Simulation summary

wurtzite GaN in P63mc, Mn on Ga's site next to interstitial F, charge +1, spin 1, about Cs symmetry, nucleus: Ga with 4 N at 1.93 to 1.98 Å, 3.23 Å from the atom with the most spin, mean of 2 alike
functional: HSE
remark: may be spin-contaminated; the isotropic part lacks core polarization
isotropic hyperfine parameter a(⁶⁹Ga): 36.5 MHz
⁶⁹Ga anisotropic hyperfine parameter b (A∥ = a + 2b): 0.87 MHz

zinc-blende GaAs in F-43m, Pt on Ga's site, charge -2, spin 1/2, about Cs symmetry, nucleus: Ga with 4 As at 2.44 to 2.48 Å, 4.02 Å from the atom with the most spin, mean of 2 alike
functional: HSE
remark: the isotropic part lacks core polarization
isotropic hyperfine parameter a(⁶⁹Ga): 40.7 MHz
⁶⁹Ga anisotropic hyperfine parameter b (A∥ = a + 2b): 3.39 MHz